At the PBEsol ΔSCF on r²SCAN+rVV10 geometries level, a surface Mg atom (bonded to 5 O, and to O of the adsorbate; level with the adsorbate-free surface's top heavy atom; one of 2 alike) beside intact adsorbed CoCp(CO)2 on pristine MgO(100) (coverage 0.71 per nm²) (remark: its lab check passed, but had no case like this; its calibration, in a metal, may not carry over) shows a Mg 2p3/2 BE (vs. E<sub>vac</sub> of the adsorbate-free surface, one-point calibration to experiment) of 53.64 eV.